crystal	case	functional	remark	bond length Al-F [Å]	shortest bond length Al-O [Å]	longest bond length Al-O [Å]
amorphous Al2O3 with 7.2 F atoms/nm²	surface Al atom (bonded to F and 3 O; 1.6 Å below the adsorbate-free surface's top heavy atom) beside intact adsorbed NH3, adsorbate coverage of 0.90 per nm²	r2SCAN+rVV10	one small patch, and a learned potential made the glass; the surface is metastable, as it has a lower form; a bond of the surface opens	1.65	1.76	1.85